Calculated properties

B20 MnSi (space group P213), (001) surface, 9.0 Å film; PW91; average DOS within approximately ±0.2 eV of the Fermi level 0.545 states/eV per atom; DOS spin polarization near E$_F$ -39.16 %; max. atomic spin moment m$_s$ 2.734 μB
VMoO$_5$ (vanadyl molybdate) (space group P4/n, tetragonal), sheet, 2-layer slab; r²SCAN+rVV10; max. atomic spin moment m$_s$ 0.652 μB
Al$_3$GaP$_4$ (space group P-43m, cubic); DFT (PBE); mass density 2.732 g cm⁻³; mean nearest-neighbour (NN) spacing 2.383 angstrom; unit-cell parameter a 5.506 angstrom; average distance from Ga to its 4 nearest neighbors 2.391 angstrom; average distance from Al to its 4 nearest neighbors 2.382 angstrom
TaNbC$_2$, (10-10) film, film thickness ~8 Å; DFT (PBE); calculated E$_g$ 0.0 eV
FeNbS$_4$ (space group P-6m2, hexagonal), $\mathrm{H_{i}}^{0}$, 24-atom host supercell, chemical potentials taken from the elemental phases; rVV10; formation energy 1.5 eV
CdMgTe$_2$ (space group P3m1, trigonal), $\mathrm{Br_{Te}}$ (next to 1 Cd and 3 Mg), on 1 of 18 sublattice sites; DFT (r2SCAN) (remark: doubtful: it includes the strain energy of another functional's geometry); energy of substitution 0.8 eV
zinc-blende aluminium antimonide, (110)-oriented surface, t$_{film}$ = 6.6 Å; DFT (PBE); EA 4.7 eV; vs experiment: electron affinity = 3.65 eV (single crystal, (110) face, photoelectric threshold minus gap)
GeSi2N4 (space group Imma), neutral Ge vacancy, 56-atom cell; hybrid DFT (HSE06); calculated max. energy gap near E$_F$ 1.293 eV; total spin moment m$_s$ of the cell 4 μB; max. atomic spin moment m$_s$ 0.531 μB
Ga$_7$As$_4$Sb$_3$ (space group R3, rhombohedral); HSEsol; calculated E$_g$ 0.6 eV
Bi2SSeTe (space group R3m), nanosheet, 2-layer-thick film; RPBE+D3; cleaving energy 0.3 J/m²
CuZnAl$_4$ (space group I422, tetragonal), (100)-oriented surface, t$_{film}$ = 9.3 Å; DFT (PBEsol); WF 4.2 eV
Al3P2As (space group I-4m2), (100) surface, 5.9 Å film; HSE06@PBE; ionisation energy 5.9 eV
LaYNb2O8 (space group C2); DFT-LDA; mass density 6.058 g cm⁻³; mean nearest-neighbour (NN) spacing 1.937 angstrom; unit-cell parameter a 7.055 angstrom; cell parameter along the b axis 11.00 angstrom; c-axis lattice parameter 5.057 angstrom; β angle of the conventional unit cell 130.9 degrees
HfSSe (space group P2/m, monoclinic), sheet, 2-layer slab; HSE06@PBE; EA 4.8 eV
Si3C (space group P3m1), neutral Si vacancy (site 1 of 9), 36-atom cell; DFT (PBE) (remark: doubtful: the result may have an error that comes from the set-up or the analysis); average nearest-neighbor outward relaxation at the defect site 0.627 angstrom
AlCu (space group P-6m2, hexagonal), (11-20)-oriented surface, t$_{film}$ = 8.3 Å; DFT (PBEsol); surface energy 1.3 J/m²